Simulation summary

RuScGe in #189; r²SCAN; critical temperature T_c (Coulomb pseudopotential μ* = 0.10) 0.37 K; critical temperature T_c (Coulomb pseudopotential μ* = 0.16) 0.00 K